Task: estimate the HSE06 hybrid DFT result for monoclinic Rb2NaTlI4 (P2/m).
Answer: calculated smallest direct gap 4.247 eV